DFT results

| Compound | Symmetry | System | Theory | Remark | Result |
|---|---|---|---|---|---|
| InGa2PSb2 | P3m1 | - | PET-MAD-S 1.6 (machine-learned potential) | - | ΔE_f -0.28 eV atom⁻¹ |
| monoclinic ordered PtNiGe0.5Si1.5 | Pm, No. 6 | - | DFT-r2SCAN | doubtful: it includes the strain energy of another functional's geometry | ΔE_f -0.53 eV atom⁻¹ |
| hexagonal NbMoS4 | P-6m2, No. 187 | - | DFT-r2SCAN | doubtful | average DOS within approximately ±0.4 eV of the Fermi level 0.349 states/eV per atom |
| SiTe2 | - | sheet, two layers, turned 180°, Te over Si | DFT-PBEsol | - | electron work function 4.79 eV |
| trigonal CoNiCu | P3m1, No. 156 | - | DFT-r2SCAN | doubtful: it includes the strain energy of another functional's geometry | ΔE_f 0.06 eV atom⁻¹ |
| HfZr | P-6m2 | 1 + 1 superlattice | DFT-PBE | - | mass density 9.769 g/cm³; nearest-neighbor distance averaged over all atoms 3.163 Å; lattice parameter along the a axis 3.215 Å; unit-cell parameter c 5.121 Å; mean separation ⟨d⟩ between hafnium and its 12 closest neighbors 3.189 Å; mean separation ⟨d⟩ between zirconium and its 12 closest neighbors 3.189 Å |
| GaSe | - | sheet, two layers, turned 180°, Se over a hollow | PBEsol+D3(BJ) | - | ionisation energy 5.46 eV |
| CoNiGeSi | Pm | 2 + 2 superlattice | DFT-PBE | - | theoretical electronic band gap 0.00 eV |
| tetragonal ordered Zn0.5Cd0.5S0.5Te0.25Se0.25 | P-421m, No. 113 | 2 + 2 superlattice | DFT-PBEsol | - | m_h* (harmonic average over directions) 0.215 m_e |
| Al2B2N2AsP | P3m1 | 1 + 1 superlattice | DFT-PBE | - | atomic volume 12.1 Å3/atom |
| Zn2TeS | Cm | - | DFT-PBEsol | - | ΔE_f -0.54 eV atom⁻¹ |
| Bi2Se3 | - | sheet, two layers, parallel, Se over Se | PBE+D3(BJ) | - | lattice parameter along the a axis 4.115 Å; nearest-neighbor distance averaged over all atoms 2.898 Å; vertical height h between the lowest and highest atoms 17.58 Å; distance between the centres of the two layers 10.54 Å |
| HfSTe | - | sheet | PBE+D3(BJ) | - | ΔE_f -1.13 eV atom⁻¹ |
| hexagonal Ni2SnBi | P-6m2, No. 187 | 3 + 3 superlattice | MACE-MPA-0 (machine-learned potential) | - | ΔE_f -0.13 eV atom⁻¹ |
| rhombohedral ordered Cd0.5Zn0.25Hg0.25S0.5Se0.5 | R3m, No. 160 | 1 + 1 superlattice | PET-OMAD-S (machine-learned potential) | - | atomic volume 25.1 Å3/atom |
| trigonal ordered Cd0.75Hg0.25Se0.25S0.25Te0.5 | P3m1, No. 156 | 1 + 1 superlattice | DFT-PBEsol | - | ΔE_f -0.38 eV atom⁻¹ |
| tetragonal Al3Au | I4/mmm, No. 139 | - | DFT-r2SCAN | - | average DOS within approximately ±0.4 eV of the Fermi level 0.326 states/eV per atom |
| AsSbSe2Te | - | sheet, two layers, turned 180°, Se over As | HSE03 | doubtful: the k-points may have missed a band edge, or a crossing of bands | electron affinity χ 4.75 eV |
| ordered In0.5Ga0.5Se | - | sheet, two layers, parallel, Se over Ga | PBE+D3(BJ) | doubtful | electron affinity χ 4.35 eV |
| CaCl2 | - | sheet, two layers, parallel, Cl over a deeper Cl | PBE+D3(BJ) | - | bilayer E_bind per unit area 0.168 J/m² |
| ordered GaTe0.5Se0.5 | - | sheet, two layers, parallel, Se over Te | PBE+D3(BJ) | doubtful | electron affinity χ 3.83 eV |
| FeCoNi2B4 | Pmm2 | 2 + 2 superlattice | DFT (LDA) | - | net spin moment 0.08 Bohr magnetons per atom |
| TiSeTe | - | sheet, two layers, turned 180°, Se over Te | PBE+D3(BJ) | - | average DOS within approximately ±0.2 eV of the Fermi level 0.428 states/eV per atom; bilayer E_bind per unit area 0.359 J/m² |
| orthorhombic ordered In0.5Al0.25Ga0.25As0.25Sb0.75 | Pmm2, No. 25 | 1 + 1 superlattice | DFT-PBEsol | doubtful: it includes the strain energy of another functional's geometry | ΔE_f -0.13 eV atom⁻¹ |